Calculated properties

molybdenum (Mo) (space group Im-3m), Mg_Mo + N_i defect complex, 108-site supercell, 3.51 Å apart, sharing 2 host neighbours, N beside 6 Mo; PBEsol on rescaled r2SCAN geometries (remark: not checked against measurements; the interaction reaches far, so further shells and periodic images may matter); pair binding energy (positive when binding is favorable) 0.247 eV
I-precovered (6.8 nm⁻²), Al-terminated θ-CuAl2(001) with adsorbed CH3, 1.46 nm² cell; rev-vdW-DF2 (remark: this method missed its lab check on clean surfaces; the surface itself rearranges); binding energy to the surface (negative if bound) -1.43 eV; weakening of adsorption relative to the clean surface (positive if weaker) 0.84 eV
aqueous cleavage of the Si-O bond of Si(OH)-O at a bridgehead of the cage Si(OSiH2O)3SiH (a cluster model of SiO2) by water (helped by H3PO4), 3 further explicit waters, etchant at 1 mol/L, associative path; PBE0-D3(BJ)/SMD//B3LYP-D4 (remark: this method missed its lab check); Δ‡G at 25 °C (greatest increase from the reactants or any preceding local minimum) 83.6 kJ/mol; log10 of the reaction rate per bond in 1/s from the Eyring equation at 25 °C with 1 M etchant -1.9
H-covered 3C-SiC(001)-2×1, reaction AlCH3(g) + H* → AlH(CH3)* (insertion in a surface bond) at a surface Si atom, 1.52 nm² cell; rev-vdW-DF2//r2SCAN+rVV10 (remark: not checked against measurements); activation barrier relative to the adsorbed state 0.71 eV; relative energy of the transition state (zero = separated reactants) 0.26 eV; reverse reaction barrier 1.83 eV
product complex of the gas-phase ligand exchange Al(CH3)2Cl + Al(N(CH3)2)3 → Al(N(CH3)2)(CH3)2 + Al(N(CH3)2)2Cl, singlet; PBE0-D3(BJ)//ωB97X-D3(BJ) (remark: not checked against measurements); relative enthalpy at 298 K (vs. separated reactants) -247.2 kJ/mol
α-aluminum(III) oxide, defect pair of a Si-on-Al substitution and a Ca-on-Al substitution, charge +1, spin 1/2, about C1 symmetry; r2SCAN on HSE06 geometries; N↑ − N↓ summed over all Al atoms -0.01 electrons; N↑ − N↓ summed over all Ca atoms 0.01 electrons; N↑ − N↓ summed over all O atoms 1.00 electrons; N↑ − N↓ summed over all Si atoms 0.00 electrons
Ru at the coherent interface of Ir(111) with Ru(0001), one solute atom per 0.77 nm², matched at 1:1 surface cells, rotated by 0°, Ru strained by 0.5% and 0.5%; DFT (PBEsol) (remark: not checked against measurements; an idealized interface, with no sites tried inside the Ru); min E_seg vs. substitutional solute in bulk Ir (E_seg < 0: segregation favored) 0.05 eV
amorphous SiO2 with 4.1 OH per nm², band of the torsion of OH bonded to Si (mixed with the motion of the slab's own bonds; skeletal bend at Si bonded to four O; one mode per cell) at the reacting site before the step O-H* + (O)2Hf(C5H5)(NMe2)* → (O)3Hf(C5H5)* + HNMe2 (earlier: HfCp(NMe2)3 binds at O-H and loses NMe2 as HNMe2, then the grafted group loses NMe2 as HNMe2 to another O-H), 1.5 nm² cell; DFT (PBEsol) (remark: not checked against measurements; one small patch, and a learned potential made the glass; less sure, as it couples to atoms that were held); absolute IR intensity A per cell (E-field perpendicular to the surface) 1.8 km/mol
a-HfAl2O5, one Kr atom, at one cell's lowest site, centred 0.84 Å from the nearest atom of the undisturbed glass, closest contact Kr to O 2.70 Å, at rest; r2SCAN+rVV10 (remark: a learned potential made the glass; bonds of the glass change); net atomic charge on Kr (Bader) 0.02 e; maximum atomic displacement of the glass 2.82 Å; strain energy stored in the glass 0.77 eV; residual strain energy after gas removal 0.43 eV
H3PO4-assisted hydrolysis of the Si–O bond in Si(OH)3-OAl(OH)2(H2O) (aluminum silicate cluster model) in aqueous solution, 3 further explicit waters, etchant at 1 mol/L, associative path; ωB97M-V/C-PCM//B3LYP-D4 (remark: this method missed its lab check; the metal has fewer neighbors than in many solids, so may react far more easily than its film; the metal may hold too few waters; forms with a further bridge, which can be much lower, were left out); log10 of the reaction rate per bond in 1/s from the Eyring equation at 25 °C with 1 M etchant -2.7
bare AlN(10-10), O atom (in C5H2F5O2; bonded to C, and to Al of the surface; accepting an H bond from O) of reacted hexafluoroacetylacetone (enol) (split into C5H2F5O2 (on Al and N) and F (on Al)), coverage 1.08 per nm²; HSE06 ΔSCF on r2SCAN+rVV10 geometries (remark: its lab check passed, but had no case like this; other products may be lower); E_B(O 1s) (adsorbate-free surface E_vac = 0, calibrated to one experimental line) 536.80 eV
substitutional Ge on an Ga site near the amorphous Al2O3/amorphous InGa3Zn2O8 interface, 0.6 Å into the amorphous InGa3Zn2O8 from interface 1, at a site bonded to 4 O; HISS (remark: one site in one model; one charge is only metastable; the same calculation in HSE06 missed its lab check); ε(+1/0) − E_VBM, a-InGa3Zn2O8 4.86 eV
amorphous In-Zn oxide (In:Zn = 2:1), In atom (bonded to 6 O; 2.75 Å from the defect) (the higher in coupling of 2 such) at interstitial H (charge -1; as a hydroxyl; nearest metals In at 2.4 Å, In at 2.7 Å, In at 2.7 Å, In at 2.8 Å and Zn at 2.8 Å); HSE06 on r2SCAN geometries (remark: such values missed their lab check, which had only other elements; a learned potential made the glass; the structure isn't a minimum in HSE06; it may ionize in a larger cell; metals trap two of the electrons, and in HSE06 such forms are almost never as stable as charge +1); ¹¹⁵In NQCC (C_Q) -173 MHz
zinc-blende GaAs (space group F-43m), Ga on As's site next to N on As's site, in its lowest form at each charge; HSE06 hybrid DFT (remark: the spin is unsure); (0/-) defect level above the top of the valence band 0.51 eV; pressure coefficient of the energy separation from the VBM up to the (0/-1) level -3 meV/GPa; linear pressure coefficient of E_CBM − ε(0/-1) 121 meV/GPa
a-TeO2, reaction Te-O + NH3 → Te-NH2 + H-O of one molecule with one Te-O bond, at one 1.99 Å bond picked as typical, with the attacked Te bonded to 4 O, and the leaving O to 2 Te at an angle of 126° to the bond; transition-state theory on r2SCAN+rVV10 (remark: not checked against measurements; a learned potential made the glass; a higher saddle may lie on the way; no tunnelling or back reaction); log10 of the pre-exponential factor in s⁻¹ at 25 °C, including the zero-point contribution 14.3; log10(k/s⁻¹) at 400 °C, with the molecule already next to the bond 3.1; log10 per-bond rate (s⁻¹, equilibrated with 1 bar of gas, 400 °C) -4.1; log10 of the pre-exponential factor in s⁻¹ at 400 °C, including the zero-point contribution 13.3; log10(k/s⁻¹) at 900 °C, with the molecule already next to the bond 7.2; log10 per-bond rate (s⁻¹, equilibrated with 1 bar of gas, 900 °C) -0.4
single Ni atom adsorbed on Re(0001); RPBE (remark: the same calculation in r2SCAN+rVV10 missed its lab check on metal adatoms); energy change on adsorbing an isolated atom on the surface (negative if bound) -3.841 eV
Ti occupying Al sites at a symmetric tilt boundary in CsCl-type RuAl (Σ = 5, boundary plane (210), tilt axis [001]), 0.84 solute atoms per nm²; PBEsol + Landauer transport (remark: the same calculation in r2SCAN missed its lab check on pure metals' clean boundaries; the solute hardly binds there; the solute's site lies off the boundary plane; may not be converged); solute contribution to the specific grain boundary resistance 0.040 fΩ m²; resistance–area product (RA) 1.73 fΩ m²; mean electron reflection probability 69.9 %; area-normalized Landauer conductance 0.4029 ×10¹⁵ S/m²
polar orthorhombic hafnium(IV) oxide (space group Pca21), Ta-on-Hf substitution, charge 0, spin 1/2, about C1 symmetry, nucleus: Hf with 7 O at 2.04 to 2.25 Å, 3.52 Å from the atom with the most spin; DD-PBE0 on HSE06 geometries (remark: hardly checked against measurements for such a metal; the electron may be partly the host's own; the isotropic part lacks core polarization); isotropic hyperfine coupling constant of ¹⁷⁷Hf 11.2 MHz; dipolar ¹⁷⁷Hf hyperfine coupling constant T (A∥ = a_iso + 2T) -0.31 MHz
MgO (space group Fm-3m), Os on Mg's site, net spin 3 μB at charge +3 and 2 μB at charge +2; HISS (remark: this method missed its lab check); (3+/2+) defect level above the top of the valence band 1.86 eV; (3+/2+) defect level below the bottom of the conduction band 5.95 eV
clean monoclinic ZrO2(-111) substrate after TaF5 adsorption, coverage 0.75 per nm², intact; ωB97M-V//r2SCAN+rVV10 (remark: not checked against measurements; counts from the monomer, though the vapour can be largely dimers); ΔE_ads (negative means binding) -3.60 eV
interstitial H in amorphous In-Sn-Zn oxide (In:Sn:Zn = 4:1:1), 150-atom sample no. 1; HSE06 hybrid DFT (remark: a learned potential made the glass; the activation energy is too high, to judge by measurements on In-Ga-Zn oxides); macroscopic migration barrier, highest saddle on the easiest long-range path minus deepest-site energy, q = +1 1.28 eV
scission of surface-bound Zn(C2H5)2 into surface-bound Zn(C2H5) and C2H5 on Ni(111); RPBE//rev-vdW-DF2 (remark: it probably has a faster way to split; no saddle, as the path falls straight to the products); maximum energy along the proposed reaction path, relative to the gas-phase reactant 0.40 eV
ordered Hf0.5Zr0.5O2 (space group Pc), Co-on-Hf substitution, polar orthorhombic phase, Hf and Zr in alternate (001) planes, charge +1, spin 1, about C1 symmetry, nucleus: Hf with 7 O at 2.01 to 2.55 Å, 4.09 Å from the atom with the most spin; PBEsol on HSE06 geometries (remark: hardly checked against measurements for such a metal; a lower, rearranged state exists; the ground state is unsure; another electronic state than HSE06's; the isotropic part lacks core polarization); isotropic hyperfine coupling constant of ¹⁷⁷Hf -3.28 MHz; dipolar ¹⁷⁷Hf hyperfine coupling constant T (A∥ = a_iso + 2T) -0.12 MHz
Ga-Zn-O in the amorphous phase (Ga:Zn at. ratio 1:2), H atom (neighbours Ga at 1.62 Å (which has 3 O), Zn at 1.97 Å (3 O); nearest O at 2.76 and 2.85 Å) at an O vacancy holding one H (charge 0; as H on metal; the missing O was bonded to 1 Ga and 3 Zn; nearest metals Ga at 2.0 Å, Zn at 2.0 Å, Zn at 2.3 Å, Zn at 2.4 Å and Ga at 3.6 Å); HSE06 on r2SCAN geometries (remark: a learned potential made the glass; this form is never the stable one in HSE06); s contribution to the local spin moment in the PAW sphere 0.008 electrons